Calculated properties

Y on Pd's site in free-standing monolayer PdSe2 (pentagonal) by HSE06 (remark: such sites, shapes and spins missed their lab check) -> net spin magnetic moment (q = -1) 0.0 μ_B, dNN(Y–Se), q = -1 2.61 angstrom, atomic charge of Y by Bader partitioning, total charge -1 1.89 e
amorphous SiO2 with 4.1 OH per nm², TiCl4 adsorbed on a full inhibitor layer of acetic acid (bound by AcOH + OH* → C2H3O2* + H2O; 3.4 per nm²), less one molecule per cell,, 1.45 nm² cell by transition-state theory on optB88-vdW//r²SCAN+rVV10 (remark: not checked against measurements; one patch of a glass that a learned potential made; the slab has a lower form; with estimated vibrations) -> Arrhenius activation energy for molecular desorption (250 °C) 0.86 eV, log10[k_des,mol (s⁻¹)] at 150 °C 6.6, log10[k_des,mol (s⁻¹)] at 250 °C 8.6, log10[k_des,mol (s⁻¹)] at 350 °C 9.9
anatase TiO2 with 4 F for O and 1 Ti vacancy in 16 formula units, lowest arrangement found, stress-free by PBEsol (remark: the same calculation in r2SCAN+rVV10 missed its lab check; these methods wrongly put other TiO2 phases below rutile) -> energy difference ΔE relative to the rutile structure -41.5 meV per formula unit
non-crystalline TiO2 with 4.1 surface OH groups per square nanometer, reaction O-H* + MoCl5 → O-MoCl4* + HCl at a full inhibitor layer of aniline (bound by aniline + OH* → C6H6N* + H2O; 2.7 per nm²), less one molecule per cell,, lateral cell area: 1.46 nm² by HSE06-D3(BJ)//r²SCAN+rVV10 (remark: not checked against measurements; from a constrained structure, not a true saddle; one patch of a glass that a learned potential made; the products lie above the transition state) -> apparent activation energy relative to the separated reactants -1.63 eV, shift of the transition-state energy by the inhibitor, inhibited less uninhibited surface, each at its best site -0.51 eV
amorphous InGaZnO4 with 6.9 OH per nm², O atom (in AlClHO; bonded to H and Al, and to Zn of the surface) of the adsorbed product of the step O-AlMeCl* + H2O → O-AlCl(OH)* + CH4 (earlier: AlMe2Cl monomer binds at O-H and loses Me as CH4), coverage 0.86 per nm² by HSE06 ΔSCF on r²SCAN+rVV10 geometries (remark: its lab check passed, but had no case like this; one small patch, and a learned potential made the glass; the surface is metastable, as it has a lower form; the product may have lower forms) -> O 1s binding energy (referenced to the vacuum level of the adsorbate-free surface, calibrated to one measured line) 537.20 eV, O 1s relative binding energy (substrate line set to zero) 2.66 eV
V adatom on (11-20)-oriented C40 VSi2 with a mixed Si/V outermost layer, without reconstruction, thermodynamically most stable termination by PBEsol (remark: the same calculation in r2SCAN missed its lab check on pure metals' adatoms; its lowest form is V on Si's site plus Si adatom; a lower path may exist; may include the magnetism of the slab's underside; uses lower magnetic states in which it wasn't relaxed; this ideal face wouldn't be stable in equilibrium) -> migration energy Em for motion along [001] 2.26 eV, E_f + Em, diffusion ∥ [001], stoichiometric, 300 °C 3.57 eV, migration barrier along [001] relative to the lowest metastable state on the path 1.56 eV, migration energy barrier transverse to [001] 1.64 eV, diffusion activation energy Q = E_f + Em across [001], stoichiometric crystal at 300 °C 2.95 eV, migration energy perpendicular to [001] referenced to the lowest metastable state on the path 0.94 eV
diamond cubic Si, Mn at a substitutional site, charge state -1, S = 2, approximately Cs symmetry by HSE06 (remark: may be spin-contaminated) -> spin population summed over all Mn atoms 4.35 electrons, spin population summed over all Si atoms -0.34 electrons
polar orthorhombic (Pca21) HfO2 with Ti on 6.25% of the cation sites, biaxially strained (+3%) (111) film, single Hf30Ti2O64 SQS, coherent polarization reversal through the tetragonal structure by r²SCAN+rVV10 -> cell volume per cation at the saddle point 33.75 Å³, calculated electronic band gap (at the transition state) 3.49 eV
bare W(110) surface, Mo(CO)6 adsorbed on a full inhibitor layer of 1,3-dimethylimidazol-2-ylidene (bound by IMe → C5H7N2* + ½ H2; 3.4 per nm²), A = 1.48 nm², P = 10 Pa by transition-state theory on rev-vdW-DF2//r²SCAN+rVV10 (remark: not checked against measurements; with estimated vibrations) -> log10 of the equilibrium fractional coverage of the molecular (non-dissociated) precursor state at 250 °C, ignoring its reactions -9.1
heavily doped InGaZnO4 (R3m) in which 1.4×10²¹ tantalum atoms per cm³ replace 11.1% of the gallium atoms, crystalline, separate Ga and Zn layers, periodic dopants (q = 0), undoped r2SCAN cell, w/o SOC by HSE06 on r²SCAN geometries (remark: not checked against measurements) -> mean energy of the Ta d level in the conduction band relative to the VBM 5.57 eV, offset from the valence band maximum to the low-energy edge of the tantalum d resonance in the conduction band 5.25 eV, high-energy edge of the tantalum d level in the conduction band, measured from the top of the valence band 5.97 eV, Ta d-level occupancy (level in the CB) 0.0 %, Ta site-projected character of the CB-resonant Ta d state 60 %
a-InGaZnO (In:Ga:Zn = 3:1:2), O atom (bonded to 3 In and 1 Zn at 1.99 to 2.20 Å), no defects, quench #1 by r²SCAN with semicore states (remark: such values missed their lab check; a learned potential made the glass) -> ¹⁷O quadrupole coupling C_Q (eQV_zz/h) -1.84 MHz
atomic Cl adsorbed on hydroxylated tetragonal SrTiO3(001), SrO-ended, with 3.3 OH that bridge two Sr and 3.3 lattice OH per nm², coverage of 0.83 × 10¹⁴ cm⁻² by HSE06-D3//r²SCAN+rVV10 (remark: not checked against measurements; the real surface's reconstruction is left out; the surface is metastable, as it has a lower form; a bond of the surface opens) -> adsorption energy E_ads (negative = exothermic) -1.67 eV, adsorption energy relative to ½ Cl2 -0.36 eV
W impurity at the Sigma 11 (113) symmetric tilt boundary about [1-10] in fcc Cu, most energetically favourable site, 1 impurity atom per 0.85 nm² by r²SCAN -> distance between the tungsten solute and its closest copper neighbor 2.56 angstrom, Bader partial charge of the W impurity atom 0.59 e, Hirshfeld-projected local moment on the W impurity atom 0.00 μ_B, V_Voronoi of the W solute 12.7 Å³
(CH3)3CN-covered Si-terminated tetragonal MoSi2(112), simulation cell of 1.24 nm² in the surface plane by rev-vdW-DF2 -> φ (coverage 0.8 nm⁻²) 4.06 eV, mean Bader charge per adsorbate at 0.8 per nm² -1.42 e, φ (coverage 1.6 nm⁻²) 3.66 eV, mean Bader charge per adsorbate at 1.6 per nm² -1.44 e, φ (coverage 2.4 nm⁻²) 3.38 eV, mean Bader charge per adsorbate at 2.4 per nm² -1.46 e
amorphous HfO2 with 6.7 OH per nm², inhibitor layer of trimethylamine (bound by NMe3 → NMe3*), 1.19 nm² cell, 0.8 molecules per nm² by transition-state theory on r²SCAN+rVV10 (remark: this method missed its lab check on layers' densities and losses; one patch of a glass that a learned potential made; this layer may not form) -> log10[k_des,mol (s⁻¹)] at 150 °C 4.4, log10[k_des,mol (s⁻¹)] at 250 °C 6.9, log10[k_des,mol (s⁻¹)] at 350 °C 8.5, log10[k_des,mol (s⁻¹)] at 450 °C 9.7
CH3CH2I on the (110) surface of molybdenum by optB88-vdW//rev-vdW-DF2 (remark: the same calculation in rev-vdW-DF2 missed its lab check on binding energies) -> Gibbs adsorption energy within the harmonic approximation at 200 °C and 10 Pa -0.21 eV, Gibbs adsorption energy within the harmonic approximation at 300 °C and 10 Pa 0.03 eV, Gibbs adsorption energy within the harmonic approximation at 400 °C and 10 Pa 0.27 eV